Fe8 Si1 Zr3 (R3m) by r2SCAN meta-GGA => μ_0M_s 1.08 T, P(EF) -12 %